Simulation summary

1. SrBiSe2F in P4/nmm, #129, free-standing 2D crystal, N = 2 layers: HISS theoretical bandgap energy 0.88 eV
2. BaAgVTe3 in P21/m, #11: HISS (remark: doubtful) theoretical bandgap energy 1.02 eV
3. NbWMo3 (100) surface in I4mm, #107, 6.3 Å thin film: r2SCAN+SOC theoretical bandgap energy 0.00 eV
4. FrAg2CuTe2 in C2/m, #12: DSH theoretical bandgap energy 3.32 eV
5. HfGeO4 in P-421m, #113: HISS theoretical bandgap energy 5.46 eV
6. CaRhIrSn2 in P4/nmm, (100) surface, 6.6 Å film: vdW-DF3-opt1 theoretical bandgap energy 0.00 eV
7. V3Cr in Immm, #71: TM theoretical bandgap energy 0.00 eV
8. CrRu2Pt3 in Amm2, #38: r2SCAN meta-GGA theoretical bandgap energy 0.00 eV
9. Rh3Ni (100) surface in I4/mmm, #139, 3.7 Å thin film: r2SCAN meta-GGA theoretical bandgap energy 0.00 eV
10. Au2CdO4 in I41/a: HSE06 hybrid DFT theoretical bandgap energy 3.03 eV
11. Ti2NbSb, film with its surfaces parallel to the (110) planes, ~10 Å thick, indexed on the ordered crystal's axes, outermost Sb replaced by Bi: WC theoretical bandgap energy 0.00 eV
12. Sc2MnC2 (010) surface in C2/m, #12, 9.3 Å thin film: HSE06 hybrid DFT theoretical bandgap energy 0.00 eV
13. InAlS3 in Cmc21, #36: rVV10 theoretical bandgap energy 1.56 eV
14. beta-TaNO in P21/c, (110) surface, 7.0 Å film: HSE06 hybrid DFT theoretical bandgap energy 2.92 eV; vs experimental value: bulk TaNO (P21/c): band gap = 2.5 eV (approximate value)
15. Cs2TlAs in P21/m: HSE12s theoretical bandgap energy 0.34 eV
16. TaMn4Al3 (110) surface in P4/mmm, #123, 4.2 Å thin film: HISS theoretical bandgap energy 0.00 eV
17. D03 V3Al (110) surface, 4.2 Å thin film: GGA-PBEsol theoretical bandgap energy 0.00 eV; vs experimental value: bulk V3Al (A15, Pm-3n): band gap = 0 eV (a metal, no gap)
18. ordered Mg0.2Zn0.8Rh (110) surface in P4/mmm, #123, 8.5 Å thin film: r2SCAN meta-GGA theoretical bandgap energy 0.00 eV
19. NbMo4WCN5 in Pm, #6: HSE06 hybrid DFT theoretical bandgap energy 0.00 eV
20. PtPdGe in P4/nmm, #129: MGGAC theoretical bandgap energy 0.00 eV
21. ScGeSe3 in Cmc21, #36: HSEsol theoretical bandgap energy 0.00 eV
22. LaGa3Al in I4mm: r2SCAN+SOC theoretical bandgap energy 0.00 eV
23. BeHgS2 (010) surface in Pmn21, #31, 7.6 Å thin film: DFT-LDA theoretical bandgap energy 1.37 eV
24. Ti3RuZn2, film with its surfaces parallel to the (101) planes, ~9 Å slab cut parallel to {310} of the cubic parent structure, with Hf occupying the outermost Ti sites: GGA-PBEsol theoretical bandgap energy 0.00 eV